| formula | symmetry | system | method | volume [Å³/atom] |
|---|---|---|---|---|
| Au2B2STe2Se | C2 | - | PBEsol | 20 |
| TiCrRu5Ir | Amm2 | at 4 GPa | PET-OMat-S (machine-learned potential) | 14 |